Calculated properties

## bare Pt(111), one impact of a neutral 6.8 eV Xe atom, incident at 45° from the normal, on a line that passes 0.89 Å from Pt at the top and 1.11 Å from Pt at the top, slab at 0 K, at the moment of the greatest force on the projectile
r2SCAN molecular dynamics results
remark: one trajectory, not a mean
F_projectile: 14.2 eV/Å
separation between the projectile and its nearest Pt neighbour: 2.12 Å
projectile depth below the topmost host atom (negative if above): -1.94 Å
kinetic energy E_kin of the bombarding particle: 2.62 eV

## Si(100)-(2×1), with one Br on each dimer atom, one impact of a neutral 25 eV Ar atom, incident along the normal, on a line that passes 0.93 Å from Br 2.1 Å above the top and 0.70 Å from Si at the top, slab at 0 K, at the moment of the greatest force on the projectile
r2SCAN molecular dynamics results
remark: one trajectory, not a mean
F_projectile: 34.7 eV/Å
separation between the projectile and its nearest Br neighbour: 1.70 Å
projectile depth below the topmost host atom (negative if above): -3.27 Å
kinetic energy E_kin of the bombarding particle: 8.85 eV